| compound | symmetry | case | functional | result |
|---|---|---|---|---|
| ZnAu<sub>3</sub>Zr | C2/m, no. 12 | - | r2SCAN meta-GGA | quadrupole coupling size (Zn) 5.99 MHz; highest NQR line (Zn) 1.64 MHz |
| La5Ir3In2 | I213 | 193Ir Mössbauer spectrum | r2SCAN meta-GGA | isomer shift against Ir metal (Ir) 1.86 mm/s |
| Sc<sub>6</sub>AuO<sub>12</sub> | R-3, no. 148 | - | r2SCAN meta-GGA | mean Bader basin volume (Au) 12.2 Å³; mean Bader basin volume (Sc) 8.4 Å³; mean Bader basin volume (O) 12.7 Å³ |
| Ni<sub>3</sub>Ti<sub>3</sub>Ge<sub>2</sub>Si | P-62m, no. 189 | - | r2SCAN meta-GGA | elastic constant (C11) 282 GPa; elastic constant (C12) 118 GPa; elastic constant (C13) 130 GPa; elastic constant (C33) 276 GPa; elastic constant (C44) 122 GPa |
| ZrMgSc<sub>2</sub>C | P4/mmm, no. 123 | - | r2SCAN meta-GGA | mean interband ε2 from 800 to 2500 nm 20 |
| Cm<sub>6</sub>OsO<sub>12</sub> | R-3, no. 148 | - | r2SCAN meta-GGA | net moment 0.00 μB per formula unit |
| GaNi<sub>2</sub>Zr<sub>2</sub> | P4/mbm, no. 127 | - | r2SCAN meta-GGA | mean interband ε2 from 800 to 2500 nm 39 |
| C10H8CdN6Se2 | P21/c | - | r²SCAN+rVV10 | mean electron effective mass 5.90 electron masses |
| ordered CaAuIn<sub>1.5</sub>Al<sub>0.5</sub> | Cm, no. 8 | - | r2SCAN meta-GGA | states at Fermi level with spin-orbit coupling 0.29 per eV per atom |
| KGeBr<sub>3</sub> | P2<sub>1</sub>/m, no. 11 | - | r²SCAN+rVV10 shifted to the HSE06 gap | onset of direct absorption at 1 per μm 3.90 eV; computed onset above band gap 0.10 eV; onset of direct absorption at 10 per μm 4.04 eV; direct absorption at 589 nm 0.00 per μm; efficiency of an ideal solar cell 0.5 μm thick by direct absorption 0.1 % |
| Y<sub>3</sub>C | Immm, no. 71 | - | r²SCAN+rVV10 | mean Bader charge (Y) 0.84 e; mean Bader charge (C) -2.53 e |
| C<sub>9</sub>H<sub>3</sub>FMn<sub>2</sub>O<sub>6</sub> | C2/c, no. 15 | - | r²SCAN+rVV10 | hole mass (along b) 3.6 m_e; hole mass (at 19° from the normal to the ab plane) 6.9 m_e; hole mass (at 19° from a) 26 m_e |
| Mn<sub>2</sub>AgRb<sub>3</sub>Br<sub>8</sub> | P-3m1, no. 164 | - | r²SCAN+U+rVV10 | electrons per atom (filled shells, Rb 4p) 6.0; band centre from the valence band top (filled shells, Rb 4p) -10.22 eV; electrons per atom (filled shells, Ag 4d) 9.9; band centre from the valence band top (filled shells, Ag 4d) -2.33 eV; electrons per atom (filled shells, Mn 3d) 5.2; band centre from the valence band top (filled shells, Mn 3d) -3.33 eV |
| Al<sub>3</sub>Mo<sub>4</sub> | I4/mmm, no. 139 | - | r2SCAN meta-GGA | permittivity at 633 nm (ε1) 19; permittivity at 633 nm (ε2) 22 |
| Rh<sub>6</sub>WMg | P4/mmm, no. 123 | - | r2SCAN meta-GGA | permittivity at 633 nm (ε1) -12; permittivity at 633 nm (ε2) 45 |
| BaScAsH2 | Cmcm | - | r2SCAN meta-GGA | field gradient Vzz (H) 0.32 ×10²¹ V/m²; field gradient's asymmetry (H) 0.05; quadrupole coupling size (H) 0.022 MHz; highest NQR line (H) 0.017 MHz |